- Mo<sub>4</sub>TaV<sub>5</sub> (No. 123): DFT-r2SCAN interband contribution to ε<sub>2</sub> at 0.5 eV 102, interband contribution to ε<sub>2</sub> at 0.75 eV 48, interband contribution to ε<sub>2</sub> at 1 eV 30, interband contribution to ε<sub>2</sub> at 1.25 eV 27, interband contribution to ε<sub>2</sub> at 1.5 eV 27, interband contribution to ε<sub>2</sub> at 2 eV 27
- Ga2BiAs (P-4m2): r2SCAN+rVV10 interband contribution to ε<sub>2</sub> at 3 eV 12, interband contribution to ε<sub>2</sub> at 5 eV 11
- CaNi<sub>2</sub>Sb<sub>2</sub> (No. 129): DFT-r2SCAN interband contribution to ε<sub>2</sub> at 3 eV 8.7, interband contribution to ε<sub>2</sub> at 5 eV 6.9
- HLaPdSb (No. 156): DFT-r2SCAN interband contribution to ε<sub>2</sub> at 3 eV 11, interband contribution to ε<sub>2</sub> at 5 eV 8.7
- Sc2MgAl (P4/mmm): DFT-r2SCAN interband contribution to ε<sub>2</sub> at 0.5 eV 51, interband contribution to ε<sub>2</sub> at 0.75 eV 55, interband contribution to ε<sub>2</sub> at 1 eV 38, interband contribution to ε<sub>2</sub> at 1.25 eV 29, interband contribution to ε<sub>2</sub> at 1.5 eV 26, interband contribution to ε<sub>2</sub> at 2 eV 13
- Pd<sub>4</sub>Pt<sub>5</sub>Rh (No. 123): DFT-r2SCAN interband contribution to ε<sub>2</sub> at 0.5 eV 138, interband contribution to ε<sub>2</sub> at 0.75 eV 77, interband contribution to ε<sub>2</sub> at 1 eV 52, interband contribution to ε<sub>2</sub> at 1.25 eV 39, interband contribution to ε<sub>2</sub> at 1.5 eV 31, interband contribution to ε<sub>2</sub> at 2 eV 21
- AlNiZn<sub>2</sub> (No. 59): DFT-r2SCAN interband contribution to ε<sub>2</sub> at 0.5 eV 52, interband contribution to ε<sub>2</sub> at 0.75 eV 18, interband contribution to ε<sub>2</sub> at 1 eV 11, interband contribution to ε<sub>2</sub> at 1.25 eV 16, interband contribution to ε<sub>2</sub> at 1.5 eV 12, interband contribution to ε<sub>2</sub> at 2 eV 25
- Co<sub>5</sub>LaP<sub>2</sub> (No. 71): DFT-r2SCAN interband contribution to ε<sub>2</sub> at 3 eV 11, interband contribution to ε<sub>2</sub> at 5 eV 6.9
- Al<sub>2</sub>In<sub>3</sub>Sr<sub>3</sub> (No. 12): DFT-r2SCAN interband contribution to ε<sub>2</sub> at 0.5 eV 67, interband contribution to ε<sub>2</sub> at 0.75 eV 41, interband contribution to ε<sub>2</sub> at 1 eV 34, interband contribution to ε<sub>2</sub> at 1.25 eV 26, interband contribution to ε<sub>2</sub> at 1.5 eV 19, interband contribution to ε<sub>2</sub> at 2 eV 18
- Ba<sub>2</sub>Ni<sub>5</sub>Sn<sub>4</sub> (No. 12): DFT-r2SCAN interband contribution to ε<sub>2</sub> at 3 eV 9.4, interband contribution to ε<sub>2</sub> at 5 eV 7.2
- CoGa<sub>2</sub>Ir (No. 225): DFT-r2SCAN interband contribution to ε<sub>2</sub> at 3 eV 11, interband contribution to ε<sub>2</sub> at 5 eV 6.9
- ZrNbGe (P4/nmm): DFT-r2SCAN interband contribution to ε<sub>2</sub> at 3 eV 19, interband contribution to ε<sub>2</sub> at 5 eV 8.5
- Al<sub>3</sub>CuMg<sub>3</sub>Si<sub>2</sub> (No. 189): DFT-r2SCAN interband contribution to ε<sub>2</sub> at 0.5 eV 24, interband contribution to ε<sub>2</sub> at 0.75 eV 17, interband contribution to ε<sub>2</sub> at 1 eV 12, interband contribution to ε<sub>2</sub> at 1.25 eV 42, interband contribution to ε<sub>2</sub> at 1.5 eV 39, interband contribution to ε<sub>2</sub> at 2 eV 39
- SrAg2Zn9 (R-3m): DFT-r2SCAN interband contribution to ε<sub>2</sub> at 0.5 eV 89, interband contribution to ε<sub>2</sub> at 0.75 eV 73, interband contribution to ε<sub>2</sub> at 1 eV 68, interband contribution to ε<sub>2</sub> at 1.25 eV 45, interband contribution to ε<sub>2</sub> at 1.5 eV 39, interband contribution to ε<sub>2</sub> at 2 eV 30
- GeNi<sub>3</sub>Zn<sub>2</sub> (No. 65): DFT-r2SCAN interband contribution to ε<sub>2</sub> at 3 eV 6.8, interband contribution to ε<sub>2</sub> at 5 eV 11
- Gd<sub>2</sub>Ni<sub>7</sub> (No. 166): DFT-r2SCAN interband contribution to ε<sub>2</sub> at 0.5 eV 74, interband contribution to ε<sub>2</sub> at 0.75 eV 59, interband contribution to ε<sub>2</sub> at 1 eV 43, interband contribution to ε<sub>2</sub> at 1.25 eV 37, interband contribution to ε<sub>2</sub> at 1.5 eV 30, interband contribution to ε<sub>2</sub> at 2 eV 24